First-principles data

formula, system, functional, remark, result
Cl-terminated α-cristobalite SiO2(101) (4.9 Cl nm⁻²), "etch step (*O)3SiCl + HF(g) + H2O(g) → (*O)3SiF + HCl(g) + H2O(g) (HF replacing Cl, with H2O as the proton's relay), simulation cell of 1.63 nm²", transition-state theory on HSE06-D3(BJ)//r2SCAN+rVV10 with a ωB97M-V cluster correction, r2SCAN+rVV10 missed its lab check on barriers; a higher saddle may lie on the way, "log10 of the rate constant of crossing the barrier in s⁻¹ (from the adsorbed state, 25 °C) -4.1; log10 of the rate constant of crossing the barrier in s⁻¹ (from the adsorbed state, 250 °C) 1.9; log10 of the rate constant of crossing the barrier in s⁻¹ (from the adsorbed state, 600 °C) 5.1"
otherwise adsorbate-free Si(001)-(2×1), "reaction SiH2Cl* → SiHCl* + H* (decomposition of an adsorbed fragment; the group's H moves to a surface Si atom that is three or more bonds from its site, and its Si atom bonds to a surface Si atom that is two bonds from its site) at the two atoms of one dimer (Si-SiH2Cl and Si-Cl), A = 2.36 nm² per surface cell", transition-state theory on RPBE//r2SCAN+rVV10, r2SCAN+rVV10 missed its lab check on barriers; a bare dimer is flat rather than buckled in some state; a spin crossing wasn't calculated, log10 of the rate constant of crossing the barrier in s⁻¹ (400 °C) 4.7; log10 of the rate constant of crossing the barrier in s⁻¹ (600 °C) 6.6; log10 of the rate constant of crossing the barrier in s⁻¹ (800 °C) 7.8; log10 of the rate constant of crossing the barrier in s⁻¹ (1000 °C) 8.6